DFT results

Compound, Space group, Functional, Remark, "Energy of mixing ΔE_mix (reference states: GeN2 and GeP2, both in space group Pa-3) [meV/atom]"
Ge4P5N3, "R3, #146", GGA-PBEsol, doubtful: the cell and its end members may not have kept one structure, 140.0
Ge2PN3, "P2_1, #4", r²SCAN, doubtful: the cell and its end members may not have kept one structure, 164.6